{"compound": "6-atom Sb cluster on α-SiO₂(101) (cristobalite) with a surface F density of 4.9 nm⁻²", "system": "lowest-energy 2D structure, lying flat", "method": "r2SCAN+rVV10", "remark": "the flat form isn't level", "shortest Sb-Sb distance within the cluster [Å]": 2.67, "shortest distance to a surface F atom [Å]": 3.46, "net Bader charge on the cluster [e]": 0.13, "net Hirshfeld spin moment on the cluster [μB]": 0.1, "adhesion energy against the free cluster frozen in this shape (positive if bound) [eV]": 0.64}